DFT results

4-layer stack of H-MoTe2 in AbA CaC BcB CbC stacking, sites lettered from the bottom, anions in capitals
functional: r2SCAN+rVV10
remark: not checked against measurements
atom-averaged electrostatic potential of layer 2 minus that of layer 1 (counting from the bottom): 57.2 mV
electron transfer into layer 2 from the underlying layer 1: -1.64 ×10¹² cm⁻²
atom-averaged electrostatic potential of layer 3 minus that of layer 2 (counting from the bottom): 51.9 mV
electron transfer into layer 3 from the underlying layer 2: -1.61 ×10¹² cm⁻²
atom-averaged electrostatic potential of layer 4 minus that of layer 3 (counting from the bottom): -5.4 mV
electron transfer into layer 4 from the underlying layer 3: 0.09 ×10¹² cm⁻²

5-layer stack of BN in Ab Ca Ab Ca Ab stacking, sites lettered from the bottom, anions in capitals
functional: HSE06 on r2SCAN+rVV10 geometries
remark: not checked against measurements
atom-averaged electrostatic potential of layer 2 minus that of layer 1 (counting from the bottom): -87.8 mV
atom-averaged electrostatic potential of layer 3 minus that of layer 2 (counting from the bottom): 111.1 mV
atom-averaged electrostatic potential of layer 4 minus that of layer 3 (counting from the bottom): -111.1 mV
atom-averaged electrostatic potential of layer 5 minus that of layer 4 (counting from the bottom): 87.8 mV

van der Waals stack of 5 WSe2 sheets in the order AbA, CaC, AcA, CaC, AbA, sites lettered from the bottom, anions in capitals
functional: DFT-LDA
remark: not checked against measurements
atom-averaged electrostatic potential of layer 2 minus that of layer 1 (counting from the bottom): 76.6 mV
atom-averaged electrostatic potential of layer 3 minus that of layer 2 (counting from the bottom): 1.0 mV
atom-averaged electrostatic potential of layer 4 minus that of layer 3 (counting from the bottom): -1.0 mV
atom-averaged electrostatic potential of layer 5 minus that of layer 4 (counting from the bottom): -76.6 mV

5-layer stack of WS2 in AbA BaB CbC BaB AbA stacking, sites lettered from the bottom, anions in capitals
functional: rev-vdW-DF2
remark: not checked against measurements
atom-averaged electrostatic potential of layer 2 minus that of layer 1 (counting from the bottom): 8.8 mV
atom-averaged electrostatic potential of layer 3 minus that of layer 2 (counting from the bottom): 61.0 mV
atom-averaged electrostatic potential of layer 4 minus that of layer 3 (counting from the bottom): -61.0 mV
atom-averaged electrostatic potential of layer 5 minus that of layer 4 (counting from the bottom): -8.8 mV

van der Waals stack of 5 MoS2 sheets in the order AbA, BaB, AcA, BaB, AbA, sites lettered from the bottom, anions in capitals
functional: r2SCAN+rVV10
remark: not checked against measurements
atom-averaged electrostatic potential of layer 2 minus that of layer 1 (counting from the bottom): 7.7 mV
electron transfer into layer 2 from the underlying layer 1: -0.10 ×10¹² cm⁻²
atom-averaged electrostatic potential of layer 3 minus that of layer 2 (counting from the bottom): -54.1 mV
electron transfer into layer 3 from the underlying layer 2: 1.78 ×10¹² cm⁻²
atom-averaged electrostatic potential of layer 4 minus that of layer 3 (counting from the bottom): 54.1 mV
electron transfer into layer 4 from the underlying layer 3: -1.78 ×10¹² cm⁻²

stack of α-In2Se3-type In2S3 (fourfold side down), α-In2Se3-type In2S3 (fourfold side down) and α-In2Se3-type In2S3 (fourfold side up) (bottom to top) in AbBcA BcCaB CbAaC stacking, sites lettered from the bottom, anions in capitals
functional: DFT-LDA
remark: not checked against measurements; rough, as the gap is nearly or fully closed
atom-averaged electrostatic potential of layer 2 minus that of layer 1 (counting from the bottom): -1214.7 mV
atom-averaged electrostatic potential of layer 3 minus that of layer 2 (counting from the bottom): 105.0 mV

4-layer stack of InSe in AbbA BaaB AccA CaaC stacking, sites lettered from the bottom, anions in capitals
functional: DFT-LDA
remark: not checked against measurements
atom-averaged electrostatic potential of layer 2 minus that of layer 1 (counting from the bottom): 22.8 mV
atom-averaged electrostatic potential of layer 3 minus that of layer 2 (counting from the bottom): -15.6 mV
atom-averaged electrostatic potential of layer 4 minus that of layer 3 (counting from the bottom): -18.5 mV